Calculated properties

Crystal & Symmetry & Case & Functional & Remark & Result \\
\hline
Pd6Cu2B & Fm-3m & +2% biaxial strain in the (001) plane & r2SCAN & - & R(589 nm) 62.74 %; n(589 nm) 2.155; extinction coefficient at 589 nm 3.631; n(193 nm) 1.443; extinction coefficient at 193 nm 1.472 \\
Ba₃In₂O₆ & I4/mmm & (001) plane strained biaxially by -2.4% & PBEsol & doubtful & R(589 nm) 14.68 %; n(589 nm) 2.158 \\
IrAlO4 & I41md & at 10 GPa & r2SCAN & doubtful: two programs disagree under PBEsol & R(589 nm) 25.24 %; extinction coefficient at 589 nm 1.208; n(193 nm) 2.255; extinction coefficient at 193 nm 0.877 \\
Mg₄TaAg₅ & P4/mmm & - & WC & - & R(589 nm) 70.60 %; n(589 nm) 1.976; extinction coefficient at 589 nm 4.246; n(193 nm) 1.031; extinction coefficient at 193 nm 1.423 \\
ordered Cd₀.₂₅Zn₀.₇₅O & P-4m2 & (001) plane strained biaxially by -2.25% & HSE06 & - & R(589 nm) 13.10 %; n(589 nm) 2.078; extinction coefficient at 589 nm 0.302; n(193 nm) 1.868; extinction coefficient at 193 nm 0.353 \\
GaAlNSb & Pmn2₁ & - & rev-vdW-DF2 & doubtful: the cell's symmetry or starting geometry may have kept it from a lower structure & R(589 nm) 46.26 %; n(589 nm) 2.295; extinction coefficient at 589 nm 2.495; n(193 nm) 1.189; extinction coefficient at 193 nm 1.986 \\
RuNi₈ & I4/mmm & - & PBEsol & - & R(589 nm) 71.72 %; n(589 nm) 2.417; extinction coefficient at 589 nm 4.744; n(193 nm) 1.185; extinction coefficient at 193 nm 2.118 \\
V₂Ni₅Pd₅ & Pmmm & - & PBEsol & - & R(589 nm) 72.30 %; n(589 nm) 3.099; extinction coefficient at 589 nm 5.286; n(193 nm) 1.042; extinction coefficient at 193 nm 2.005 \\